DFT results

Calculations on orthorhombic BaCaCdSb$_2$ (Cmc2$_1$) (+1% strain applied along the [100] axis) with hybrid DFT (HSE06) yield a lattice constant a of 4.806 Å, a lattice constant b of 18.72 Å, a lattice constant c of 7.461 Å, a density of 5.277 g/cm³, a mean distance to the nearest neighbour of 3.081 Å and a shortest distance from Ca to its first shell of neighbours of 3.179 Å.

Calculations on tetragonal Hf$_4$Ru$_3$Zn (P4/mmm) (under 4 GPa) with DFT (r2SCAN) yield a lattice constant a of 3.215 Å, a lattice constant c of 12.93 Å, a density of 13.45 g/cm³, a mean distance to the nearest neighbour of 2.780 Å, a shortest distance from Ru to its first shell of neighbours of 2.771 Å and a longest distance from Ru to its first shell of neighbours of 2.792 Å.

Calculations on FeZn6 (Fm-3m) (no spin) with DFT (r2SCAN) yield a lattice constant a of 7.341 Å, a density of 7.523 g/cm³ and a mean distance to the nearest neighbour of 2.596 Å.

Calculations on rhombohedral Zr$_2$Mo$_2$CrC$_5$ (R3m) (+2% strain applied along the [0001] axis) with DFT (r2SCAN) yield a lattice constant a of 3.152 Å, a lattice constant c of 38.86 Å, a density of 7.248 g/cm³, a mean distance to the nearest neighbour of 2.207 Å, a shortest distance from C to its first shell of neighbours of 2.150 Å and a longest distance from C to its first shell of neighbours of 2.319 Å.

Calculations on trigonal Sc$_9$Al$_3$N$_2$ (P-3m1) (under 12 GPa) with DFT (r2SCAN) yield a lattice constant a of 6.041 Å, a lattice constant c of 7.409 Å, a density of 3.641 g/cm³, a mean distance to the nearest neighbour of 2.319 Å, a shortest distance from Al to its first shell of neighbours of 3.015 Å and a longest distance from Al to its first shell of neighbours of 3.032 Å.

In the lab, CaZn (CrB type, Cmcm) shows a density of 3.23 g/cm³ (X-ray density, X-ray diffraction). Calculations on CaZn (Pm-3m) with DFT (r2SCAN) yield a lattice constant a of 3.653 Å, a density of 3.594 g/cm³ and a mean distance to the nearest neighbour of 3.163 Å.

With DFT (r2SCAN), we obtain for monoclinic In$_8$AlGaAs$_{10}$ (Cm) a lattice constant a of 7.370 Å, a lattice constant b of 21.28 Å, a lattice constant c of 7.371 Å, a density of 5.377 g/cm³, a mean distance to the nearest neighbour of 2.568 Å and a β of the conventional cell of 109.5 °.

Calculations on Ta2PtAl3 (R-3m) with DFT (r2SCAN) yield a lattice constant a of 5.147 Å, a lattice constant c of 12.11 Å, a density of 11.44 g/cm³ and a mean distance to the nearest neighbour of 2.643 Å.

With DFT (r2SCAN), we obtain for monoclinic Ti$_2$CuAl (P2$_1$/m) (+1.2% strain applied along the [100] axis) a lattice constant a of 5.724 Å, a lattice constant b of 2.882 Å, a lattice constant c of 7.916 Å, a density of 5.065 g/cm³, a mean distance to the nearest neighbour of 2.624 Å and a shortest distance from Cu to its first shell of neighbours of 2.506 Å.

Calculations on orthorhombic Sr$_2$Ca$_2$SiGe (Imma) ((001) biaxial strain, ε = +1.5%) with hybrid DFT (HSE06) yield a lattice constant a of 7.102 Å, a lattice constant b of 7.102 Å, a lattice constant c of 15.35 Å, a density of 3.055 g/cm³, a mean distance to the nearest neighbour of 3.074 Å and a shortest distance from Ge to its first shell of neighbours of 3.057 Å.

Experiment gives MgO (Fm-3m) a density of 3.58 g/cm³ (Irtran 5). With DFT (r2SCAN), we obtain for rhombohedral magnesium oxide (MgO) (R3m) a lattice constant a of 3.251 Å, a lattice constant c of 23.20 Å, a density of 2.836 g/cm³ and a mean distance to the nearest neighbour of 1.970 Å.

With DFT (r2SCAN), we obtain for monoclinic Fe$_5$Sn (C2/m) (moments aligned ferromagnetically) a lattice constant a of 8.906 Å, a lattice constant b of 4.174 Å, a lattice constant c of 5.203 Å, a density of 8.405 g/cm³, a mean distance to the nearest neighbour of 2.504 Å and a β of the conventional cell of 125.6 °.